Computed values

vdW-DF-C09 run on SnMgO2 (Imma), +3% biaxial strain in the (001) plane finished: volume = 16.8 Å³/atom
PET-OMat-S (machine-learned potential) run on trigonal Co2PCl (P3m1) finished: volume = 15.0 Å³/atom